DFT results

crystal; symmetry; theory; bulk modulus B [GPa]
LaRh₃Al₂; P6/mmm; PET-OMat-S (machine-learned potential); 131